{"formula": "Ta2Ti2Cu3", "sg": "P3m1", "xc": "PET-MAD-S 1.6 (machine-learned potential)", "formation energy from the elements [eV/atom]": -0.04}
{"formula": "monoclinic NaHTe", "sg": "P2_1/m, monoclinic", "xc": "r2SCAN", "formation energy from the elements [eV/atom]": -0.49}
{"formula": "BaLaGe2", "sg": "Cmcm", "xc": "PBEsol", "formation energy from the elements [eV/atom]": -0.76}
{"formula": "orthorhombic cobalt diboride", "sg": "Pmmn, orthorhombic", "xc": "SevenNet-l3i5 (machine-learned potential)", "remark": "doubtful: it relaxed to a cell whose proportions differ from the given one's by over 8%", "formation energy from the elements [eV/atom]": -0.28}
{"formula": "orthorhombic FeSc2Si2", "sg": "Immm, orthorhombic", "xc": "SevenNet-0 (machine-learned potential)", "formation energy from the elements [eV/atom]": -0.77}
{"formula": "tetragonal FeCoIn", "sg": "I4mm, tetragonal", "xc": "BEEF-vdW", "formation energy from the elements [eV/atom]": 0.14}
{"formula": "rhombohedral Pb3CdSnTe5", "sg": "R3m, rhombohedral", "xc": "r2SCAN", "formation energy from the elements [eV/atom]": -0.44}
{"formula": "tetragonal Ni6PdCo", "sg": "P4/mmm, tetragonal", "xc": "MACE-MPA-0 (machine-learned potential)", "formation energy from the elements [eV/atom]": 0.02}
{"formula": "monoclinic LiSeAsS", "sg": "Cm, monoclinic", "xc": "LDA", "formation energy from the elements [eV/atom]": -0.66}
{"formula": "Sc2O3", "sg": "Pbcn", "lab value": "Sc2O3 (Ia-3): formation enthalpy = -3.949 eV/atom", "xc": "r2SCAN", "formation energy from the elements [eV/atom]": -3.80}
{"formula": "tetragonal Cr2Ru5Rh5", "sg": "P-4m2, tetragonal", "xc": "PBEsol", "formation energy from the elements [eV/atom]": 0.04}
{"formula": "rhombohedral KZnN3O6", "sg": "R3, rhombohedral", "xc": "SevenNet-l3i5 (machine-learned potential)", "formation energy from the elements [eV/atom]": -0.65}
{"formula": "hexagonal LaAuSi", "sg": "P6_3mc, hexagonal", "xc": "SevenNet-l3i5 (machine-learned potential)", "remark": "doubtful", "formation energy from the elements [eV/atom]": -0.87}
{"formula": "Li3LaAs2", "sg": "P-3m1", "xc": "r2SCAN", "formation energy from the elements [eV/atom]": -1.19}
{"formula": "trigonal PbZn3SSe3", "sg": "P3m1, trigonal", "xc": "MS0", "remark": "doubtful: it includes the strain energy of another functional's geometry", "formation energy from the elements [eV/atom]": -0.56}
{"formula": "orthorhombic SrRu2GeAs", "sg": "Fmm2, orthorhombic", "case": "Fmm2-type ordering", "xc": "LDA", "remark": "doubtful: it includes the strain energy of another functional's geometry", "formation energy from the elements [eV/atom]": -0.59}